formula	space group	case	functional	electron affinity [eV]
MoSSe	Pmmn	two-dimensional crystal, 2-layer slab	rVV10	4.4
GePdS₃	Cmc2₁	two-dimensional crystal, number of layers: 1	HSE06	4.4